Simulation summary

rev-vdW-DF2 gives the band of the Si-O stretch of OH bonded to Hf and Si (mixed with the torsion of OH bonded to Si; 2 modes per cell) at the reacting site before the step Hf-O-H* + GaMe3 → Hf-O-GaMe2* + CH4 (earlier: HfCl4 binds at O-H and loses Cl as HCl, then H2O replaces the grafted group's Cl with OH, releasing HCl (three times)) on α-cristobalite SiO2(101) with 4.9 single silanols per nm² (1.6 nm² cell) (remark: such values missed their lab check in r2SCAN+rVV10) a harmonic wavenumber (intensity-weighted mean) of 821 cm-1.